{"formula": "an O vacancy with added Cl near the interface of amorphous HfO2 on monolayer MoS2", "case": "1.1 Å into the amorphous HfO2 from interface 1", "xc": "HISS", "remark": "one site in one model; shallow levels aren't counted", "stable charge across the gap of monolayer MoS2 [e]": 1}